According to PET-OMAD-S (machine-learned potential), Pb5C4Ge [P3m1] has a ΔE_f of 1.31 eV/atom.
According to vdW-DF-cx, W2MoO9 [Cmmm] (remark: doubtful: the gap is so narrow that the bands may be crossed or inverted) has a calculated direct gap E_g,dir of 0.903 eV.